Calculated properties

crystal	space group	theory	average on-site IFC (Sr) [N/m]	average on-site IFC (Gd) [N/m]	average on-site IFC (Nb) [N/m]	average on-site IFC (O) [N/m]
Sr2GdNbO6	P21/c	r2SCAN	107	241	421	161